First-principles data

Calculations on the (11-20) surface of BaVRuO6 (P312) (7.7 Å film) with CHGNet 0.3.0 (machine-learned potential) (remark: not the ground state) yield a γ$_{surf}$ of 0.24 J/m^2.

With SevenNet-0 (machine-learned potential), we obtain for the (100) face of BPtV (Cmcm, orthorhombic) (9.3 Å thick) a γ$_{surf}$ of 2.46 J/m^2.

Calculations on the (110) face of FrAt (francium astatide) (Pm$\bar{3}$m, cubic) (13.2 Å thick) with DFT (PBEsol) yield a γ$_{surf}$ of 0.12 J/m^2.

With SevenNet-0 (machine-learned potential), we obtain for the (001) face of GaGeMn (I4/mmm, tetragonal) (11.5 Å thick) a γ$_{surf}$ of 0.39 J/m^2.

With BEEF-vdW, we obtain for the (110) face of CuGaIrPd (F$\bar{4}$3m, cubic) (4.2 Å thick) (remark: doubtful: it includes the strain energy of another functional's geometry) a γ$_{surf}$ of 1.48 J/m^2.

Calculations on the (010) surface of Rh3CuZn2 (Cmmm) (6.3 Å film) with HSE06 hybrid DFT (remark: doubtful: it includes the strain energy of another functional's geometry) yield a γ$_{surf}$ of 1.72 J/m^2.

With EAM (force field), we obtain for the (010) face of TiW$_3$ (Immm, orthorhombic) (6.6 Å thick) a γ$_{surf}$ of 2.18 J/m^2.

Calculations on the (010) face of Mo$_4$Nb (Fmmm, orthorhombic) (9.0 Å thick) with r2SCAN+SOC (remark: doubtful: it includes the strain energy of another functional's geometry) yield a γ$_{surf}$ of 2.88 J/m^2.